DFT results

Crystal & System & Theory & Remark & Result \\
\hline
CoSi₂(111)/bilayer graphene coincidence interface with Si-terminated CoSi₂, Ru on a Si site & 1 solute atom/1.10 nm², supercell matching 3:7 surface cells, rotation θ = 10.9°, ε(graphene) = 0.1%, 0.1% & RPBE+D4 & not checked against measurements; an idealized interface, with no sites tried inside the graphene; the solute relaxes over 1 Å off that site & segregation energy from a substitutional site in bulk CoSi2 (negative if bound) (most stable site) -0.93 eV \\
Zr_Si at the CoSi₂(111) (Si-terminated)/TaN(0001) (WC-type, Ta-terminated) coincidence interface & one solute per 0.86 nm² of interface, lattice-matched at 7:12 surface cells with a 10.9° twist, mismatch strain of -2.2% and -2.2% taken up by TaN & GGA-PBEsol & not checked against measurements; an idealized interface, with no sites tried inside the TaN & segregation energy from a substitutional site in bulk CoSi2 (negative if bound) (most stable site) -1.27 eV \\
Mn_Si substitutional defect at the coincidence-site-lattice interface of Si-terminated CoSi₂(111) and Ru(0001) & most open Si site substituted, 1 solute/0.86 nm², supercell of 7:13 surface cells, relative rotation 5.2°, strain in Ru 2% and 2% & r²SCAN & not checked against measurements; an idealized interface, with no sites tried inside the Ru & segregation energy from a substitutional site in bulk CoSi2 (negative if bound) -0.30 eV \\
Cl substituting for Co at the coincidence interface of Si-terminated CoSi2(111) with Ti(0001) & one solute atom per 0.86 nm², matched at 7:12 surface cells, rotated by 10.9°, Ti strained by -2.2% and -2.2% & RPBE & not checked against measurements; an idealized interface, with no sites tried inside the Ti; the partner has distorted; a lower, rearranged form isn't counted; may depend strongly on the coverage; the interface was relaxed in a higher electronic state & segregation energy from a substitutional site in bulk CoSi2 (negative if bound) (most stable site) -0.50 eV \\